Relaxed structures from a DFT study of Sb on As's site at the As core of the perfect 60° dislocation in GaAs (F-43m)

They can include metastable forms and reference structures, such as a clean host or a free molecule. Learned potentials proposed many of the starting structures, and made any amorphous part.

The defect in the dipole's cell (As287Ga288Sb), relaxed in r2SCAN:
576
Lattice="18.9511 -19.7375 -0.8986 22.6495 19.7375 0.508 0 0 16.0337" pbc="T T T"
As 24.826 -0.432 -0.228
As 23.018 -3.708 0.012
Ga 18.341 -2.884 -0.003
Ga 25.322 -2.868 0.015
Ga 23.182 -6.171 0.141
As 16.113 -3.777 0.074
As 20.642 -16.861 0.211
Ga 23.02 -16.024 0.207
As 23.188 -13.558 0.236
Ga 25.551 -12.763 0.248
As 25.607 -10.272 0.23
Ga 20.929 -9.453 0.222
As 20.877 -6.993 0.163
As 27.958 -6.916 0.207
Ga 16.276 -6.212 0.217
As 30.336 -3.433 0.19
Ga 16.123 -16.036 0.269
As 16.277 -13.583 0.327
Ga 18.581 -12.743 0.266
As 18.626 -10.288 0.266
Ga 27.952 -9.435 0.27
Ga 30.3 -5.989 0.272
Ga 14.072 -9.485 0.385
As 14.016 -7.065 0.389
Ga 11.649 -3.022 0.421
As 11.138 -0.647 0.391
As 11.787 -10.291 0.512
Ga 32.875 -2.738 0.495
Ga 9.476 -6.371 0.623
As 7.163 -7.05 0.726
As 9.472 -3.988 0.748
As 40.427 -0.437 0.664
As 33.497 -0.316 0.739
Ga 35.91 0.447 0.696
As 36.461 2.868 0.839
Ga 5.169 -2.858 0.877
Ga 1.198 0.441 1.048
Ga 32.139 3.971 1.008
Ga 34.446 7.042 0.961
As 5.706 -0.441 1.074
Ga 8.131 0.322 1.067
As 8.779 2.748 1.119
As 29.904 3.111 1.144
As 32.133 6.358 1.061
Ga 11.271 3.485 1.162
As 11.3 6.026 1.229
Ga 27.563 7.077 1.241
Ga 29.815 10.281 1.165
Ga 13.652 6.924 1.322
As 13.657 9.448 1.274
As 27.523 9.496 1.258
Ga 16.003 10.275 1.348
Ga 25.332 13.588 1.341
Ga 25.448 3.744 1.413
As 18.41 6.153 1.408
As 25.315 6.189 1.353
Ga 20.714 6.984 1.402
As 20.672 9.446 1.376
Ga 22.975 10.282 1.351
As 23.028 12.739 1.381
As 16.064 12.763 1.354
Ga 18.425 13.559 1.397
As 25.502 16.04 1.42
As 14.466 -0.59 1.522
As 16.28 2.834 1.45
As 23.214 2.861 1.504
Ga 18.575 3.685 1.48
As 18.621 16.022 1.459
Ga 20.996 16.864 1.467
As 21.367 -0.441 1.75
Ga 16.677 0.378 1.671
Ga 23.622 0.422 1.732
As 28.275 -0.355 1.775
As 19.523 -3.719 2.025
Ga 21.797 -2.882 1.987
As 26.605 -3.653 2.064
Ga 14.95 -2.963 2.059
Ga 28.95 -2.767 2.122
Ga 30.269 0.907 2.072
Ga 19.535 -16.023 2.223
Ga 22.039 -12.734 2.241
As 22.094 -10.268 2.229
Ga 24.424 -9.452 2.225
As 17.425 -7.02 2.227
As 24.39 -6.976 2.161
Ga 19.701 -6.173 2.159
Ga 26.716 -6.133 2.186
As 17.199 -16.884 2.26
As 19.71 -13.565 2.263
Ga 15.183 -12.731 2.346
As 29.117 -10.315 2.293
Ga 17.487 -9.464 2.276
As 31.476 -6.884 2.307
As 15.202 -10.298 2.375
Ga 12.873 -6.274 2.41
As 12.756 -3.863 2.401
Ga 10.64 -9.525 2.539
Ga 33.854 -6.12 2.454
As 34.015 -3.636 2.505
As 10.614 -7.128 2.598
Ga 36.452 -2.862 2.569
As 36.971 -0.432 2.686
Ga 39.353 0.421 2.677
Ga 6.074 -6.209 2.755
Ga 8.459 -3.097 2.794
Ga 32.572 0.733 2.789
As 6.157 -3.778 2.856
Ga 35.464 3.789 2.863
As 35.541 6.211 2.944
As 2.27 -0.415 3.047
As 33.172 3.088 2.982
As 9.057 -0.732 3.098
Ga 4.648 0.436 3.078
As 5.198 2.864 3.108
Ga 7.642 3.627 3.139
Ga 30.997 7.115 3.088
As 30.965 9.515 3.146
Ga 28.762 3.906 3.165
As 7.754 6.117 3.161
As 28.718 6.312 3.227
Ga 10.133 6.892 3.231
Sb 12.655 2.685 3.295
As 24.113 9.457 3.348
Ga 12.487 10.321 3.258
Ga 26.394 10.305 3.279
As 26.425 12.741 3.328
Ga 13.195 0.09 3.448
As 26.6 2.915 3.423
Ga 15.097 3.681 3.431
As 14.902 6.154 3.354
As 21.885 6.161 3.412
Ga 17.223 6.991 3.397
Ga 24.163 7.008 3.361
As 17.189 9.462 3.361
Ga 19.517 10.274 3.381
As 19.575 12.737 3.399
Ga 21.904 13.568 3.395
Ga 24.433 16.89 3.441
As 19.771 2.859 3.522
Ga 22.043 3.704 3.493
As 22.098 16.025 3.461
As 17.906 -0.45 3.72
Ga 20.164 0.412 3.713
Ga 27.043 0.499 3.726
As 24.823 -0.432 3.781
As 23.017 -3.708 4.021
Ga 18.34 -2.885 4.008
Ga 25.322 -2.868 4.023
Ga 23.182 -6.171 4.15
As 16.106 -3.763 4.096
As 20.641 -16.86 4.219
Ga 23.019 -16.024 4.217
As 23.188 -13.558 4.245
As 25.607 -10.272 4.239
Ga 20.929 -9.453 4.231
As 20.876 -6.993 4.172
As 27.958 -6.916 4.214
Ga 16.272 -6.202 4.232
As 30.338 -3.432 4.197
Ga 16.123 -16.036 4.277
As 16.277 -13.583 4.336
Ga 25.551 -12.763 4.263
Ga 18.581 -12.742 4.275
As 18.626 -10.288 4.276
Ga 27.952 -9.435 4.278
Ga 30.3 -5.989 4.28
Ga 14.072 -9.484 4.395
As 14.015 -7.063 4.398
Ga 11.636 -3.057 4.432
As 11.142 -0.687 4.407
As 11.787 -10.29 4.52
Ga 32.879 -2.736 4.503
Ga 9.468 -6.385 4.63
As 7.156 -7.058 4.735
As 40.425 -0.436 4.674
As 33.507 -0.316 4.746
Ga 35.917 0.445 4.702
As 9.459 -4.006 4.754
As 36.462 2.868 4.847
Ga 5.17 -2.858 4.886
Ga 32.139 3.971 5.018
Ga 34.446 7.043 4.97
As 5.708 -0.441 5.083
Ga 8.134 0.325 5.08
Ga 1.197 0.441 5.058
As 32.132 6.359 5.069
As 8.781 2.749 5.168
As 29.903 3.111 5.152
Ga 27.562 7.073 5.25
Ga 29.812 10.274 5.173
As 11.301 6.027 5.275
Ga 13.653 6.925 5.337
As 13.657 9.448 5.284
As 27.52 9.492 5.267
Ga 25.333 13.589 5.35
Ga 11.275 3.488 5.363
Ga 25.447 3.743 5.421
As 18.411 6.157 5.416
As 25.314 6.188 5.362
Ga 20.716 6.986 5.413
As 20.672 9.447 5.385
Ga 16.003 10.275 5.358
Ga 22.976 10.283 5.36
As 23.029 12.739 5.389
As 16.064 12.763 5.364
Ga 18.425 13.559 5.406
As 25.503 16.04 5.429
As 16.283 2.84 5.489
As 23.213 2.861 5.514
Ga 18.577 3.69 5.512
As 18.621 16.023 5.468
Ga 20.996 16.864 5.476
As 14.468 -0.564 5.581
Ga 16.691 0.386 5.677
Ga 23.621 0.422 5.742
As 21.367 -0.441 5.76
As 28.275 -0.357 5.781
As 19.523 -3.718 6.034
Ga 21.797 -2.881 5.995
As 26.605 -3.654 6.071
Ga 14.941 -2.946 6.089
Ga 28.949 -2.769 6.129
Ga 30.269 0.904 6.073
Ga 19.534 -16.023 6.232
As 22.094 -10.268 6.238
Ga 24.423 -9.451 6.234
As 17.424 -7.018 6.237
As 24.39 -6.975 6.17
Ga 19.701 -6.173 6.168
Ga 26.716 -6.133 6.194
As 17.199 -16.884 6.269
As 19.71 -13.565 6.272
Ga 22.039 -12.733 6.25
As 29.114 -10.301 6.307
Ga 17.486 -9.463 6.285
As 31.476 -6.882 6.316
Ga 15.183 -12.731 6.354
As 15.201 -10.297 6.384
Ga 12.873 -6.275 6.423
As 12.755 -3.866 6.413
Ga 10.64 -9.524 6.549
Ga 33.854 -6.119 6.463
As 34.015 -3.634 6.515
As 10.614 -7.127 6.607
Ga 36.451 -2.861 6.579
As 36.969 -0.431 6.697
Ga 39.352 0.421 6.688
Ga 6.074 -6.209 6.764
Ga 8.462 -3.1 6.801
Ga 32.571 0.731 6.792
As 6.158 -3.778 6.865
Ga 35.463 3.789 6.871
As 33.172 3.086 6.989
As 35.541 6.211 6.952
As 9.052 -0.732 7.105
As 2.269 -0.416 7.056
Ga 4.647 0.435 7.087
As 5.186 2.865 7.123
Ga 30.998 7.115 7.098
Ga 7.623 3.625 7.161
Ga 28.762 3.904 7.175
As 7.755 6.118 7.174
As 28.719 6.311 7.236
As 30.965 9.515 7.155
As 12.659 2.712 7.34
Ga 10.13 6.914 7.251
Ga 12.487 10.324 7.267
Ga 26.395 10.306 7.287
As 26.426 12.741 7.337
Ga 13.138 0.238 7.438
As 26.599 2.915 7.432
Ga 14.986 3.64 7.434
As 14.88 6.126 7.365
As 21.886 6.161 7.422
Ga 17.209 6.968 7.406
Ga 24.163 7.008 7.371
As 17.18 9.446 7.37
As 24.114 9.457 7.357
Ga 19.51 10.265 7.389
As 19.572 12.73 7.407
Ga 21.901 13.565 7.404
Ga 24.432 16.889 7.449
As 19.78 2.858 7.538
Ga 22.049 3.706 7.506
As 22.097 16.022 7.469
As 17.905 -0.446 7.732
Ga 20.165 0.41 7.725
Ga 27.046 0.5 7.734
As 24.826 -0.431 7.789
As 23.018 -3.707 8.029
Ga 18.341 -2.881 8.016
Ga 25.322 -2.867 8.031
As 16.107 -3.762 8.109
As 20.637 -16.861 8.23
Ga 23.012 -16.024 8.229
As 25.606 -10.27 8.249
Ga 20.928 -9.452 8.239
As 20.876 -6.992 8.18
As 27.957 -6.912 8.225
Ga 16.272 -6.201 8.242
Ga 23.182 -6.17 8.158
As 30.337 -3.432 8.206
Ga 16.122 -16.036 8.286
As 16.276 -13.582 8.344
As 23.186 -13.557 8.255
Ga 25.549 -12.761 8.271
Ga 18.58 -12.742 8.283
As 18.625 -10.287 8.284
Ga 27.95 -9.428 8.291
Ga 30.3 -5.988 8.289
Ga 14.072 -9.484 8.405
As 14.016 -7.064 8.41
Ga 11.647 -3.025 8.434
As 11.138 -0.65 8.407
As 11.787 -10.29 8.529
Ga 32.875 -2.737 8.512
Ga 9.476 -6.373 8.639
As 7.163 -7.05 8.743
As 40.426 -0.438 8.682
Ga 35.91 0.447 8.712
As 9.472 -3.99 8.764
As 33.497 -0.316 8.756
Ga 5.17 -2.858 8.894
As 36.459 2.869 8.855
Ga 32.14 3.971 9.025
Ga 34.447 7.042 8.979
As 5.709 -0.441 9.092
Ga 8.136 0.33 9.086
Ga 1.197 0.44 9.066
As 32.133 6.359 9.078
As 8.817 2.745 9.156
As 29.905 3.112 9.161
Ga 29.815 10.28 9.182
Ga 11.357 3.455 9.297
As 11.311 6.008 9.268
Ga 13.648 6.925 9.344
Ga 27.564 7.076 9.258
As 13.657 9.448 9.292
As 27.524 9.496 9.275
Ga 25.45 3.744 9.432
As 18.406 6.153 9.425
As 25.316 6.189 9.371
Ga 20.712 6.983 9.421
As 20.67 9.444 9.394
Ga 16.002 10.272 9.366
Ga 22.974 10.281 9.369
As 23.028 12.738 9.398
As 16.064 12.761 9.371
Ga 18.424 13.557 9.414
Ga 25.332 13.588 9.358
As 25.503 16.04 9.438
As 16.254 2.835 9.48
As 23.217 2.861 9.524
Ga 18.557 3.687 9.509
As 18.621 16.021 9.476
Ga 20.996 16.863 9.484
As 14.447 -0.544 9.561
Ga 16.676 0.386 9.686
As 21.368 -0.441 9.769
As 28.276 -0.354 9.791
Ga 23.623 0.422 9.751
As 19.523 -3.717 10.043
Ga 21.798 -2.881 10.004
As 26.605 -3.651 10.08
Ga 14.934 -2.93 10.089
Ga 28.95 -2.767 10.139
Ga 30.27 0.908 10.089
Ga 19.53 -16.023 10.24
As 22.093 -10.267 10.245
Ga 24.422 -9.449 10.241
As 17.425 -7.017 10.246
As 24.39 -6.973 10.178
Ga 19.701 -6.172 10.177
Ga 26.715 -6.129 10.203
As 17.196 -16.884 10.277
As 19.709 -13.566 10.279
Ga 22.037 -12.732 10.258
As 29.116 -10.311 10.31
Ga 17.486 -9.463 10.294
As 31.476 -6.884 10.324
Ga 15.183 -12.731 10.364
As 15.202 -10.298 10.393
Ga 12.873 -6.267 10.43
As 12.752 -3.854 10.418
Ga 33.854 -6.121 10.471
As 34.014 -3.636 10.522
Ga 10.642 -9.522 10.557
As 10.616 -7.124 10.616
Ga 36.451 -2.862 10.586
As 36.97 -0.432 10.703
Ga 39.352 0.42 10.694
Ga 6.075 -6.208 10.772
Ga 8.462 -3.096 10.81
Ga 32.572 0.734 10.806
As 6.159 -3.777 10.873
Ga 35.464 3.79 10.881
As 33.173 3.088 10.999
As 35.541 6.211 10.962
As 9.049 -0.728 11.114
As 2.27 -0.416 11.064
Ga 4.648 0.436 11.093
As 5.198 2.864 11.124
Ga 30.998 7.117 11.106
Ga 7.647 3.621 11.153
Ga 28.765 3.907 11.183
As 7.757 6.115 11.178
As 28.72 6.314 11.244
Ga 10.136 6.897 11.249
As 30.967 9.518 11.163
As 12.668 2.706 11.322
Ga 12.486 10.322 11.275
Ga 26.395 10.306 11.296
As 26.426 12.741 11.345
Ga 13.147 0.234 11.443
As 26.603 2.916 11.44
Ga 14.989 3.636 11.441
As 14.878 6.123 11.371
As 21.884 6.16 11.43
Ga 17.206 6.966 11.415
Ga 24.163 7.008 11.378
As 17.179 9.444 11.379
As 24.114 9.457 11.365
Ga 19.509 10.264 11.398
As 19.571 12.729 11.416
Ga 21.901 13.564 11.412
As 19.767 2.858 11.538
Ga 22.041 3.704 11.51
As 22.096 16.022 11.478
Ga 24.432 16.889 11.458
As 17.9 -0.447 11.738
Ga 20.16 0.411 11.731
Ga 27.045 0.499 11.743
As 24.825 -0.431 11.798
As 23.019 -3.708 12.038
Ga 18.339 -2.881 12.024
Ga 25.323 -2.867 12.041
As 16.103 -3.756 12.111
As 20.638 -16.861 12.234
Ga 23.014 -16.024 12.228
Ga 20.929 -9.453 12.248
As 20.877 -6.993 12.188
As 27.957 -6.912 12.23
Ga 16.271 -6.197 12.248
Ga 23.183 -6.171 12.167
As 30.339 -3.431 12.214
Ga 16.122 -16.037 12.295
As 23.186 -13.557 12.26
Ga 25.55 -12.761 12.274
Ga 18.581 -12.744 12.291
As 18.627 -10.29 12.291
As 25.606 -10.27 12.254
Ga 27.95 -9.428 12.291
Ga 30.3 -5.987 12.297
As 16.277 -13.584 12.353
Ga 14.072 -9.481 12.412
As 14.015 -7.06 12.416
Ga 11.647 -3.02 12.444
As 11.14 -0.644 12.412
As 11.787 -10.289 12.538
Ga 32.878 -2.736 12.519
Ga 9.477 -6.371 12.647
As 40.424 -0.437 12.69
Ga 35.916 0.445 12.719
As 7.163 -7.049 12.752
As 9.473 -3.988 12.772
As 33.507 -0.316 12.763
Ga 5.171 -2.857 12.902
As 36.461 2.867 12.864
Ga 32.14 3.972 13.035
Ga 34.446 7.044 12.987
As 5.708 -0.441 13.099
Ga 8.134 0.332 13.094
Ga 1.196 0.441 13.073
As 32.133 6.36 13.087
As 8.816 2.746 13.161
As 29.904 3.112 13.17
Ga 29.816 10.281 13.19
Ga 11.356 3.455 13.272
As 11.31 6.009 13.272
Ga 13.648 6.925 13.35
Ga 27.564 7.076 13.266
As 13.656 9.447 13.3
As 27.524 9.496 13.283
Ga 25.45 3.745 13.436
As 18.406 6.152 13.433
As 25.316 6.189 13.378
Ga 20.712 6.982 13.429
As 20.67 9.444 13.402
Ga 16.002 10.272 13.374
Ga 22.974 10.281 13.377
As 23.028 12.738 13.406
As 16.063 12.761 13.38
Ga 18.424 13.557 13.423
Ga 25.332 13.588 13.366
As 25.503 16.04 13.446
As 16.253 2.834 13.49
As 23.217 2.861 13.527
Ga 18.556 3.686 13.517
As 18.62 16.022 13.484
Ga 20.995 16.863 13.492
As 14.448 -0.546 13.57
Ga 16.677 0.385 13.695
As 21.367 -0.442 13.775
As 28.275 -0.357 13.799
Ga 23.622 0.422 13.758
As 19.524 -3.719 14.049
Ga 21.798 -2.882 14.011
As 26.605 -3.654 14.089
Ga 14.935 -2.934 14.098
Ga 28.95 -2.769 14.147
Ga 30.27 0.905 14.09
Ga 19.535 -16.023 14.248
Ga 24.424 -9.451 14.249
As 17.427 -7.023 14.247
As 24.39 -6.975 14.187
Ga 19.702 -6.173 14.184
Ga 26.716 -6.134 14.212
As 17.199 -16.884 14.286
As 19.71 -13.566 14.288
Ga 22.039 -12.734 14.266
As 22.094 -10.268 14.254
As 29.114 -10.301 14.312
Ga 17.488 -9.467 14.299
As 31.476 -6.882 14.332
Ga 15.183 -12.732 14.371
As 15.202 -10.298 14.4
Ga 12.874 -6.267 14.439
As 12.752 -3.854 14.427
Ga 33.854 -6.119 14.479
As 34.014 -3.634 14.531
Ga 10.641 -9.521 14.565
As 10.616 -7.123 14.625
Ga 36.451 -2.861 14.595
As 36.969 -0.431 14.714
Ga 39.352 0.421 14.704
Ga 6.075 -6.207 14.78
Ga 8.463 -3.097 14.819
Ga 32.571 0.731 14.809
As 6.16 -3.776 14.881
Ga 35.463 3.789 14.888
As 33.173 3.086 15.007
As 35.541 6.211 14.969
As 9.051 -0.73 15.12
As 2.269 -0.416 15.071
Ga 4.646 0.435 15.1
As 5.188 2.865 15.126
Ga 7.625 3.625 15.147
Ga 30.998 7.117 15.114
Ga 28.762 3.905 15.192
As 7.755 6.118 15.182
Ga 10.13 6.913 15.247
As 30.966 9.518 15.172
As 12.656 2.711 15.299
As 28.72 6.312 15.253
Ga 12.487 10.324 15.282
Ga 26.395 10.307 15.304
Ga 13.135 0.235 15.443
As 26.599 2.915 15.448
Ga 14.983 3.638 15.447
As 14.879 6.124 15.377
As 21.886 6.161 15.437
Ga 17.209 6.966 15.424
Ga 24.163 7.009 15.386
As 17.18 9.444 15.387
As 24.114 9.457 15.373
Ga 19.509 10.264 15.406
As 19.572 12.73 15.424
As 26.427 12.742 15.353
Ga 21.901 13.564 15.42
As 19.78 2.856 15.538
Ga 22.049 3.705 15.514
As 22.096 16.022 15.486
Ga 24.432 16.889 15.465
As 17.903 -0.449 15.746
Ga 20.162 0.408 15.737
Ga 27.045 0.5 15.75
